Computed values

adsorbed MoBr4 on Si-terminated Mo5Si3(110) by optB88-vdW//rev-vdW-DF2 (remark: the same calculation in rev-vdW-DF2 missed its lab check; some starts fell apart, so it may be short-lived) -> adsorption energy (negative values indicate binding) -3.13 eV, formation energy with Mo(s), HBr(g) and H2(g) as reference states -4.29 eV
NO(ads) on Ru(0001) at a preadsorbed 1,5-COD coverage of 1.3 nm⁻², 1.59 nm² cell, cod: 1,5-cyclooctadiene by optB88-vdW//rev-vdW-DF2 (remark: the same calculation in rev-vdW-DF2 missed its lab check on clean surfaces) -> adsorption energy (negative values indicate binding) -2.96 eV